Computed values

With TASK, we obtain for interstitial H near the interface of amorphous Al2O3 on bixbyite In2O3(001) (2.1 Å into the bixbyite In2O3 from interface 1, bonded to 1 O at charge +1, bonded to 1 In at charge -1) (remark: one site in one model; one charge is only metastable; not converged with the cell's size; its depth differs with its charge; the same calculation in HSE06 missed its lab check) a transition level above valence band of bixbyite In2O3 (+1/-1) of 3.16 eV.